{"formula": "amorphous gallium-zinc oxide (5:1 Ga:Zn)", "case": "Ga atom (neighbours O at 1.90, 1.92, 1.94 and 2.05 Å; H at 1.60 Å; nearest metal Ga at 2.80 Å; 1.6 Å from the defect) at two interstitial H from a split H2 (charge 0; as one H on metal and a hydroxyl; the metals nearest to either H are Ga at 1.6 Å, Ga at 2.4 Å, Ga at 2.5 Å, Zn at 2.8 Å and Ga at 3.0 Å)", "xc": "HSE06 ΔSCF on r2SCAN geometries", "remark": "not checked against measurements; a learned potential made the glass", "Ga 2p core-level binding energy shift relative to the Ga average in the defect-free film [eV]": -0.53}
{"formula": "excess Co atom in non-crystalline Nb2O5", "case": "mean over cells' lowest sites", "xc": "PBEsol on r2SCAN geometries", "remark": "not checked against measurements; a learned potential made the glass; an electronic state is unsure", "(2+/1+) level relative to the valence band maximum [eV]": 2.19}
{"formula": "h-BN", "case": "C_B-Si_B associate, at the measured lattice, charge 0", "xc": "r2SCAN", "net atomic charge from Bader analysis for one N atom 0.8 Å from the center of the defect [e]": -1.85, "net atomic charge from Bader analysis for one N atom 1.9 Å from the center of the defect [e]": -1.82, "net atomic charge from Bader analysis for one N atom 2.0 Å from the center of the defect [e]": -2.26, "average Bader charge of 2 B atoms 2.2 Å from the defect center [e]": 2.22, "net atomic charge from Bader analysis for one N atom 2.6 Å from the center of the defect [e]": -1.85, "net atomic charge from Bader analysis for one N atom 2.7 Å from the center of the defect [e]": -2.25}
{"formula": "alpha-Al2O3", "case": "C_O-F_O associate, charge 0, spin 1/2, about C1 symmetry, nucleus: Al with 4 O at 1.82 to 2.08 Å and 1 C at 1.97 Å, 1.97 Å from the atom with the most spin", "xc": "DD-PBE0 on HSE06 geometries", "remark": "the isotropic part lacks core polarization", "isotropic component of the aluminum-27 hyperfine interaction [MHz]": 71.2, "²⁷Al anisotropic hyperfine constant b (A∥ = a + 2b) [MHz]": 9.00}